Simulation summary

Within scalar-relativistic CCSD(T), an isolated neutral As–Ir atom pair (lowest-lying state found, measured from the free-atom dissociation limit) (remark: not checked against measurements; lacks spin-orbit coupling, which matters here) is found to have an interaction energy at a separation of 1.6 Å of 6.578 eV, an interaction energy at a separation of 1.8 Å of -1.082 eV and an interaction energy at a separation of 2 Å of -3.413 eV. an isolated neutral Tc–Ag atom pair (lowest-lying state found, measured from the free-atom dissociation limit) was studied in scalar-relativistic PBE0 (remark: not checked against measurements), where its interaction energy at a separation of 0.8 Å equals 562.1 eV, its interaction energy at a separation of 0.9 Å equals 334.0 eV, its interaction energy at a separation of 1 Å equals 205.1 eV, its interaction energy at a separation of 1.1 Å equals 129.3 eV, its interaction energy at a separation of 1.2 Å equals 83.18 eV and its interaction energy at a separation of 1.3 Å equals 54.20 eV. an isolated neutral He–Ge atom pair (lowest-lying state found, measured from the free-atom dissociation limit) was studied in scalar-relativistic LDA (remark: not checked against measurements), where its interaction energy at a separation of 0.7 Å equals 53.16 eV, its interaction energy at a separation of 0.8 Å equals 32.04 eV, its interaction energy at a separation of 0.9 Å equals 19.45 eV, its interaction energy at a separation of 1 Å equals 11.91 eV, its interaction energy at a separation of 1.1 Å equals 7.363 eV and its interaction energy at a separation of 1.2 Å equals 4.585 eV. an isolated neutral Sr–Rh atom pair (lowest-lying state found, measured from the free-atom dissociation limit) was studied in scalar-relativistic CCSD(T) (remark: not checked against measurements), where its interaction energy at a separation of 1.6 Å equals 7.633 eV. an isolated neutral Nb–Cd atom pair (lowest-lying state found, measured from the free-atom dissociation limit) was studied in scalar-relativistic ωB97M-V (remark: not checked against measurements), where its interaction energy at a separation of 0.3 Å equals 11512.8 eV, its interaction energy at a separation of 0.35 Å equals 7918.4 eV, its interaction energy at a separation of 0.4 Å equals 5460.9 eV, its interaction energy at a separation of 0.45 Å equals 3873.3 eV, its interaction energy at a separation of 0.5 Å equals 2844.9 eV and its interaction energy at a separation of 0.6 Å equals 1636.9 eV. an isolated neutral Sc–Fe atom pair (lowest-lying state found, measured from the free-atom dissociation limit) was studied in scalar-relativistic Hartree-Fock (remark: not checked against measurements), where its interaction energy at a separation of 1.1 Å equals 39.98 eV, its interaction energy at a separation of 1.2 Å equals 26.78 eV, its interaction energy at a separation of 1.3 Å equals 18.62 eV, its interaction energy at a separation of 1.4 Å equals 13.39 eV, its interaction energy at a separation of 1.5 Å equals 10.21 eV and its interaction energy at a separation of 1.6 Å equals 7.996 eV. Within scalar-relativistic ωB97M-V, an isolated neutral Rb–Xe atom pair (lowest-lying state found, measured from the free-atom dissociation limit) (remark: not checked against measurements) is found to have an interaction energy at a separation of 0.3 Å of 11563.6 eV, an interaction energy at a separation of 0.35 Å of 7910.0 eV, an interaction energy at a separation of 0.4 Å of 5440.0 eV, an interaction energy at a separation of 0.45 Å of 3874.4 eV, an interaction energy at a separation of 0.5 Å of 2865.5 eV and an interaction energy at a separation of 0.6 Å of 1677.2 eV. an isolated neutral Zn–Nb atom pair (lowest-lying state found, measured from the free-atom dissociation limit) was studied in scalar-relativistic ωB97M-V (remark: not checked against measurements), where its interaction energy at a separation of 2.2 Å equals 0.520 eV, its interaction energy at a separation of 2.4 Å equals -0.051 eV and its interaction energy at a separation of 2.6 Å equals -0.295 eV. an isolated neutral He–Hf atom pair (lowest-lying state found, measured from the free-atom dissociation limit) was studied in scalar-relativistic PBE0 (remark: not checked against measurements; lacks spin-orbit coupling, which matters here), where its interaction energy at a separation of 1.2 Å equals 8.992 eV, its interaction energy at a separation of 1.3 Å equals 5.737 eV, its interaction energy at a separation of 1.4 Å equals 3.656 eV, its interaction energy at a separation of 1.5 Å equals 2.350 eV, its interaction energy at a separation of 1.6 Å equals 1.545 eV and its interaction energy at a separation of 1.8 Å equals 0.764 eV. Within scalar-relativistic PBE0, an isolated neutral Mg–Rb atom pair (lowest-lying state found, measured from the free-atom dissociation limit) (remark: not checked against measurements) is found to have an interaction energy at a separation of 0.2 Å of 8463.7 eV, an interaction energy at a separation of 0.25 Å of 5297.2 eV, an interaction energy at a separation of 0.3 Å of 3461.2 eV, an interaction energy at a separation of 0.35 Å of 2359.2 eV, an interaction energy at a separation of 0.4 Å of 1676.9 eV and an interaction energy at a separation of 0.45 Å of 1236.6 eV. an isolated pair of neutral Mg and Ni atoms (lowest electronic state found, relative to the separate atoms) was studied in scalar-relativistic r²SCAN (remark: not checked against measurements), where its interaction energy at a separation of 0.15 Å equals 11282.9 eV, its interaction energy at a separation of 0.2 Å equals 6448.4 eV, its interaction energy at a separation of 0.25 Å equals 4111.6 eV, its interaction energy at a separation of 0.3 Å equals 2706.9 eV, its interaction energy at a separation of 0.35 Å equals 1818.5 eV and its interaction energy at a separation of 0.4 Å equals 1261.5 eV. an isolated pair of neutral Cd and Hg atoms (lowest electronic state found, relative to the separate atoms) was studied in scalar-relativistic ωB97M-V (remark: not checked against measurements), where its interaction energy at a separation of 0.4 Å equals 8443.5 eV, its interaction energy at a separation of 0.45 Å equals 5891.8 eV, its interaction energy at a separation of 0.5 Å equals 4249.3 eV, its interaction energy at a separation of 0.6 Å equals 2371.5 eV, its interaction energy at a separation of 0.7 Å equals 1371.7 eV and its interaction energy at a separation of 0.8 Å equals 815.0 eV. Within scalar-relativistic LDA, an isolated neutral H–Pb atom pair (lowest-lying state found, measured from the free-atom dissociation limit) (remark: not checked against measurements) is found to have an interaction energy at a separation of 0.3 Å of 557.3 eV, an interaction energy at a separation of 0.35 Å of 386.6 eV and an interaction energy at a separation of 0.4 Å of 274.9 eV. Within scalar-relativistic PBE0, an isolated neutral Nb–Au atom pair (lowest-lying state found, measured from the free-atom dissociation limit) (remark: not checked against measurements) is found to have an interaction energy at a separation of 1.4 Å of 40.22 eV, an interaction energy at a separation of 1.5 Å of 25.33 eV, an interaction energy at a separation of 1.6 Å of 15.68 eV, an interaction energy at a separation of 1.8 Å of 5.087 eV, an interaction energy at a separation of 2 Å of 0.398 eV and an interaction energy at a separation of 2.2 Å of -1.599 eV. Within scalar-relativistic LDA, an isolated neutral S–Pd atom pair (lowest-lying state found, measured from the free-atom dissociation limit) (remark: not checked against measurements) is found to have an interaction energy at a separation of 2 Å of -4.063 eV. Within scalar-relativistic PBE0, an isolated pair of neutral S and Os atoms (lowest electronic state found, relative to the separate atoms) (remark: not checked against measurements) is found to have an interaction energy at a separation of 0.7 Å of 545.8 eV, an interaction energy at a separation of 0.8 Å of 331.2 eV and an interaction energy at a separation of 0.9 Å of 202.0 eV. an isolated neutral W–Os atom pair (lowest-lying state found, measured from the free-atom dissociation limit) was studied in scalar-relativistic Hartree-Fock (remark: not checked against measurements), where its interaction energy at a separation of 1 Å equals 279.9 eV. an isolated pair of neutral Mn and Bi atoms (lowest electronic state found, relative to the separate atoms) was studied in scalar-relativistic LDA (remark: not checked against measurements), where its interaction energy at a separation of 0.35 Å equals 7490.3 eV, its interaction energy at a separation of 0.4 Å equals 5119.3 eV, its interaction energy at a separation of 0.45 Å equals 3625.5 eV, its interaction energy at a separation of 0.5 Å equals 2631.1 eV, its interaction energy at a separation of 0.6 Å equals 1424.7 eV and its interaction energy at a separation of 0.7 Å equals 803.3 eV. Within scalar-relativistic MP2, an isolated neutral Y–Au atom pair (lowest-lying state found, measured from the free-atom dissociation limit) (remark: not checked against measurements) is found to have an interaction energy at a separation of 1.4 Å of 40.34 eV, an interaction energy at a separation of 1.5 Å of 25.46 eV, an interaction energy at a separation of 1.6 Å of 15.66 eV, an interaction energy at a separation of 1.8 Å of 4.801 eV, an interaction energy at a separation of 2 Å of -0.277 eV and an interaction energy at a separation of 2.2 Å of -2.514 eV. an isolated neutral Na–Ba atom pair (lowest-lying state found, measured from the free-atom dissociation limit) was studied in scalar-relativistic MP2 (remark: not checked against measurements; less sure, as one determinant describes the pair poorly), where its interaction energy at a separation of 2 Å equals 5.405 eV, its interaction energy at a separation of 2.2 Å equals 3.488 eV, its interaction energy at a separation of 2.4 Å equals 2.418 eV and its interaction energy at a separation of 2.6 Å equals 1.673 eV. Within scalar-relativistic CCSD(T), an isolated neutral Sc–Hg atom pair (lowest-lying state found, measured from the free-atom dissociation limit) (remark: not checked against measurements) is found to have an interaction energy at a separation of 1.1 Å of 113.8 eV, an interaction energy at a separation of 1.2 Å of 76.16 eV, an interaction energy at a separation of 1.3 Å of 51.84 eV, an interaction energy at a separation of 1.4 Å of 35.91 eV, an interaction energy at a separation of 1.5 Å of 25.11 eV and an interaction energy at a separation of 1.6 Å of 17.73 eV. Within scalar-relativistic LDA, an isolated neutral Be–V atom pair (lowest-lying state found, measured from the free-atom dissociation limit) (remark: not checked against measurements) is found to have an interaction energy at a separation of 0.7 Å of 83.63 eV, an interaction energy at a separation of 0.8 Å of 48.59 eV, an interaction energy at a separation of 0.9 Å of 28.11 eV, an interaction energy at a separation of 1 Å of 16.54 eV, an interaction energy at a separation of 1.1 Å of 10.14 eV and an interaction energy at a separation of 1.2 Å of 6.670 eV. the Cs + Cs system (two neutral atoms in free space) (lowest-lying state found, measured from the free-atom dissociation limit) was studied in scalar-relativistic r²SCAN (remark: not checked against measurements), where its interaction energy at a separation of 2.4 Å equals 5.115 eV, its interaction energy at a separation of 2.6 Å equals 2.908 eV, its interaction energy at a separation of 2.8 Å equals 1.695 eV, its interaction energy at a separation of 3 Å equals 1.014 eV, its interaction energy at a separation of 3.25 Å equals 0.529 eV and its interaction energy at a separation of 3.5 Å equals 0.233 eV. an isolated neutral Se–Tl atom pair (lowest-lying state found, measured from the free-atom dissociation limit) was studied in scalar-relativistic r²SCAN (remark: not checked against measurements), where its interaction energy at a separation of 0.8 Å equals 612.6 eV, its interaction energy at a separation of 0.9 Å equals 376.1 eV and its interaction energy at a separation of 1 Å equals 233.0 eV. Within scalar-relativistic ωB97M-V, an isolated pair of neutral Li and Bi atoms (lowest electronic state found, relative to the separate atoms) (remark: not checked against measurements) is found to have an interaction energy at a separation of 0.4 Å of 813.1 eV, an interaction energy at a separation of 0.45 Å of 591.6 eV, an interaction energy at a separation of 0.5 Å of 441.8 eV and an interaction energy at a separation of 0.6 Å of 262.6 eV. an isolated neutral Xe–La atom pair (lowest-lying state found, measured from the free-atom dissociation limit) was studied in scalar-relativistic Hartree-Fock (remark: not checked against measurements), where its interaction energy at a separation of 2.4 Å equals 4.896 eV, its interaction energy at a separation of 2.6 Å equals 2.715 eV, its interaction energy at a separation of 2.8 Å equals 1.507 eV, its interaction energy at a separation of 3 Å equals 0.856 eV, its interaction energy at a separation of 3.25 Å equals 0.451 eV and its interaction energy at a separation of 3.5 Å equals 0.264 eV. Within scalar-relativistic PBE0, an isolated pair of neutral Pd and Sn atoms (lowest electronic state found, relative to the separate atoms) (remark: not checked against measurements) is found to have an interaction energy at a separation of 0.35 Å of 8807.6 eV, an interaction energy at a separation of 0.4 Å of 6072.8 eV, an interaction energy at a separation of 0.45 Å of 4385.1 eV, an interaction energy at a separation of 0.5 Å of 3264.4 eV, an interaction energy at a separation of 0.6 Å of 1860.8 eV and an interaction energy at a separation of 0.7 Å of 1064.8 eV. Within scalar-relativistic LDA, an isolated neutral Zn–Pb atom pair (lowest-lying state found, measured from the free-atom dissociation limit) (remark: not checked against measurements; lacks spin-orbit coupling, which matters here) is found to have an interaction energy at a separation of 1.8 Å of 4.598 eV, an interaction energy at a separation of 2 Å of 1.023 eV, an interaction energy at a separation of 2.2 Å of -0.453 eV and an interaction energy at a separation of 2.4 Å of -0.979 eV. Within scalar-relativistic PBE0, an isolated pair of neutral Al and Ni atoms (lowest electronic state found, relative to the separate atoms) (remark: not checked against measurements) is found to have an interaction energy at a separation of 0.5 Å of 717.9 eV, an interaction energy at a separation of 0.6 Å of 412.2 eV, an interaction energy at a separation of 0.7 Å of 248.1 eV, an interaction energy at a separation of 0.8 Å of 147.2 eV, an interaction energy at a separation of 0.9 Å of 86.97 eV and an interaction energy at a separation of 1 Å of 51.80 eV. an isolated neutral Ni–Nb atom pair (lowest-lying state found, measured from the free-atom dissociation limit) was studied in scalar-relativistic CCSD(T) (remark: not checked against measurements), where its interaction energy at a separation of 0.3 Å equals 7468.3 eV, its interaction energy at a separation of 0.35 Å equals 4996.7 eV, its interaction energy at a separation of 0.4 Å equals 3482.3 eV, its interaction energy at a separation of 0.45 Å equals 2479.6 eV, its interaction energy at a separation of 0.5 Å equals 1810.5 eV and its interaction energy at a separation of 0.6 Å equals 1006.1 eV. an isolated neutral Sn–Ta atom pair (lowest-lying state found, measured from the free-atom dissociation limit) was studied in scalar-relativistic Hartree-Fock (remark: not checked against measurements; lacks spin-orbit coupling, which matters here), where its interaction energy at a separation of 1.8 Å equals 11.71 eV, its interaction energy at a separation of 2 Å equals 4.878 eV, its interaction energy at a separation of 2.2 Å equals 1.676 eV and its interaction energy at a separation of 2.4 Å equals -0.098 eV. Within scalar-relativistic PBE0, an isolated pair of neutral Zr and Xe atoms (lowest electronic state found, relative to the separate atoms) (remark: not checked against measurements) is found to have an interaction energy at a separation of 0.8 Å of 633.2 eV, an interaction energy at a separation of 0.9 Å of 408.1 eV, an interaction energy at a separation of 1 Å of 274.5 eV, an interaction energy at a separation of 1.1 Å of 188.7 eV, an interaction energy at a separation of 1.2 Å of 131.0 eV and an interaction energy at a separation of 1.3 Å of 92.39 eV.